Calculated properties

At the r²SCAN level, Nb2Ni9Ag in P4/mmm shows a volume of 12 Å³ per atom.
According to r2SCAN+rVV10, As8Se9 in R-3m has a bulk over shear modulus of 1.58, a longitudinal sound speed of 3.65 km/s, a transverse sound speed of 2.14 km/s, a mean sound speed of 2.37 km/s, a Debye temperature of 248 K and a minimum lattice thermal conductivity of 0.54 W/(m K).
According to r2SCAN+rVV10, ZrTeSe in C2/m has a states at the Fermi level of 0.040 per eV per atom.
According to HSE, rubidium potassium mercury oxide (RbKHgO2) in I4mm has a calculated least direct gap of 3.68 eV, a calculated band gap with spin-orbit coupling of 3.40 eV and a calculated least direct gap with spin-orbit coupling of 3.67 eV.
According to r2SCAN+rVV10, C10H10CuN6O6 in P-1 has a magnetisation of 0.034 T.
At the r²SCAN level, CaPdGa intermetallic in Pnma shows an elastic constant (C44) of 37.6 GPa, an elastic constant (C55) of 24.7 GPa and an elastic constant (C66) of 12.0 GPa.
At the r2SCAN+U level, strontium manganese oxide (SrMn6O11) in Cmc21 shows a net moment of 0.0 μB per atom.
At the HSE level, K2SrP4O12 in I-4 shows a calculated least direct gap of 7.70 eV and a calculated band gap with spin-orbit coupling of 7.63 eV.
According to r2SCAN+rVV10, lithium copper bromide (LiCu5Br6) in P3m1 has a nearest neighbours (Li–Br) of 2.40 Å and a nearest neighbours (Cu–Br) of 2.43 Å.
According to r²SCAN, MnPaSeS2 in P21/m has a net moment of 0.0 μB per atom.
According to r²SCAN, NaPtPuO6 in P-31c has a hole mass (in the ab plane) of 2.6 m_e and a hole mass (along c) of 49 m_e.
According to r²SCAN, La6PdGa2 intermetallic in P-62m has a plasma frequency of 1.76 eV, a rms Fermi velocity of 2.46 ×10⁵ m/s, a resistivity times mean free path of 43.0 ×10⁻¹⁶ Ω m², a lowest plasma frequency of 1.71 eV, a highest plasma frequency of 1.79 eV and a resistivity times mean free path along best axis of 40.8 ×10⁻¹⁶ Ω m².
At the r²SCAN level, MgS2O7 in P-1 shows a hole mass (along a) of 5.7 m_e.
According to r2SCAN+U, manganese oxide (Mn15O28) in P-1 has a magnetisation of 1.16 T.
According to r2SCAN+U, nickel niobium oxide (NiNb2O6) in P42/mnm has a hole mass (in the ab plane) of 2.0 m_e and a hole mass (along c) of 2.6 m_e.
At the r2SCAN+rVV10 level, barium aluminum phosphide (Ba3Al2P4) in Pnma shows a shear modulus of 27.3 GPa, a Young's modulus of 68.6 GPa, a Poisson ratio of 0.26, a density of 4.03 g/cm³, a hydrostatic bulk modulus of 47.2 GPa and a universal anisotropy index of 0.06. Experiment gives Ba3Al2P4 (orthorhombic) a density of 4.042 g/cm³ (200 K, calculated from X-ray cell).
At the r2SCAN+rVV10 level, Ba7Bi2AsO2 in I4/mmm shows an electrons per atom (filled shells, As 4s) of 1.8, a band centre from the Fermi level (filled shells, As 4s) of -10.57 eV, an electrons per atom (filled shells, As 4p) of 4.8, a band centre from the Fermi level (filled shells, As 4p) of -2.66 eV, an electrons per atom (filled shells, O 2p) of 5.3 and a band centre from the Fermi level (filled shells, O 2p) of -4.43 eV.
At the r2SCAN+rVV10 level, TeSe2 in P21/c shows an electron mass (at 6° from c) of 0.28 m_e, an electron mass (along b) of 1.1 m_e and an electron mass (at 6° from the normal to the bc plane) of 1.2 m_e.
At the r²SCAN level, La3Ni2B2N3 in I4/mmm shows a field gradient Vzz (Ni) of 5.76 ×10²¹ V/m², a field gradient's asymmetry (Ni) of 0.00, a quadrupole coupling size (Ni) of 22.6 MHz, a highest NQR line (Ni) of 11.3 MHz, a field gradient Vzz (B) of -1.50 ×10²¹ V/m² and a field gradient's asymmetry (B) of 0.00.
At the r²SCAN level, La6Ag2In intermetallic in Immm shows a volume of 33 Å³ per atom.
According to r2SCAN+rVV10, KCuPaSe3 in Cmcm has a sizes of spin moments (with spin-orbit coupling, Pa) of 0.89 μB.
At the r²SCAN level, potassium protactinium tantalum oxide (K4PaTa3O12) in Im-3m shows a mean electron mass of 0.79 electron masses.
At the r²SCAN level, Ni8Zn intermetallic in I4/mmm shows an electrons per atom (filled shells, Ni 3d) of 8.8, a band centre from the Fermi level (filled shells, Ni 3d) of -2.15 eV, an electrons per atom (filled shells, Zn 3d) of 10 and a band centre from the Fermi level (filled shells, Zn 3d) of -7.40 eV.
At the r²SCAN level, ErNiAl4 intermetallic in Cmcm shows a nearest neighbours (Ni–Al) of 2.30 Å, a nearest neighbours (Al–Al) of 2.59 Å and a nearest neighbours (Er–Al) of 2.97 Å.
At the r²SCAN level, Mg6PtAu2 intermetallic in P-62m shows a shear modulus of 26.8 GPa, a Young's modulus of 71.7 GPa, a Poisson ratio of 0.34, a density of 7.10 g/cm³, a hydrostatic bulk modulus of 73.7 GPa and a universal anisotropy index of 1.2.
According to r²SCAN, La3ZnSn3 intermetallic in C2/m has a net spin moment (with spin-orbit coupling) of 0.47 μB per formula unit.
At the r²SCAN level, Ca2GaAl2 intermetallic in C2/m shows an energy of formation of -0.4 eV per atom.
According to r2SCAN+rVV10, MnAl2Te4 in P-42m has a shear modulus of 17.8 GPa, a Young's modulus of 45.9 GPa, a Poisson ratio of 0.29, a density of 4.70 g/cm³, a hydrostatic bulk modulus of 36.1 GPa and a universal anisotropy index of 1.1.
According to r2SCAN+rVV10, Ag2HgSI2 in Cmc21 has an elastic constant (C44) of 2.4 GPa, an elastic constant (C55) of 6.5 GPa and an elastic constant (C66) of 6.1 GPa.
According to r2SCAN shifted to the HSE06 gap, pyrochlore Ca2Ta2O7 has an onset of direct absorption at 10 per μm of 5.37 eV, a direct absorption at 589 nm of 0.00 per μm and an efficiency of an ideal solar cell 0.5 μm thick by direct absorption of 0.1 %.
According to r2SCAN+rVV10, potassium promethium terbium selenide (K2PmTbSe4) in P2/m (remark: 4f levels left out) has an energy above hull of 2 meV/atom and a density of 4.94 g/cm³.
According to r2SCAN+rVV10, palladium fluoride (PdF4) in Cmce has a nearest neighbours (Pd–F) of 1.88 Å.